DFT results

With r2SCAN, we obtain for Pb4ZnO5 (I-4) a cell volume per atom of 18.8 Å³ per atom.
Calculations on MgZnTe2 (Pmn2_1) with r²SCAN+rVV10 yield a cell volume per atom of 30.7 Å³ per atom.
With rev-vdW-DF2, we obtain for Ca3Cu2O5 (Immm) a cell volume per atom of 12.2 Å³ per atom.
Calculations on LaCd3 (Fm-3m) with r2SCAN yield a cell volume per atom of 25.0 Å³ per atom.
Calculations on Sc4Zr4Pt7Cu (P4/mmm) with PBEsol yield a cell volume per atom of 17.7 Å³ per atom.
Calculations on MoO2Cl2 (Cmc2_1) with r²SCAN+D4 yield a cell volume per atom of 20.9 Å³ per atom.
With r2SCAN, we obtain for Ba8HfSn7O24 (I4/mmm) a cell volume per atom of 14.2 Å³ per atom.
Calculations on Zn3SbBr3 (Pmm2) with r²SCAN+rVV10 yield a cell volume per atom of 28.8 Å³ per atom.
Calculations on HfNb4SnC4 (R3m) with PBEsol yield a cell volume per atom of 13.1 Å³ per atom.
Calculations on KTcO3 (Pm-3m) with r2SCAN yield a cell volume per atom of 11.7 Å³ per atom.
With r²SCAN+rVV10, we obtain for NaYCl4 (P2/c) a cell volume per atom of 26.6 Å³ per atom.
Calculations on WIrPt (Pnma) with r2SCAN yield a cell volume per atom of 14.9 Å³ per atom.